Task: estimate the r²SCAN+rVV10 result for an M-phase (P21/c) Hf$_{0.5}$Zr$_{0.5}$O$_2$ (011) film with 8 layers of metal ions and vacuum on both sides (Hf and Zr in alternate planes, at -1.5% biaxial strain, bare) (remark: not checked against measurements).
Answer: separation of cation layers 7 and 8 (layer 1 at the face with the higher vacuum level) 1.424 angstrom